Crystal	Symmetry	Method	Theoretical minimum direct band gap [eV]	Hole eff. mass (directional harmonic avg.) [mₑ]
Rb2La2SSe3	P3m1	hybrid DFT (HSE06)	3.472	0.772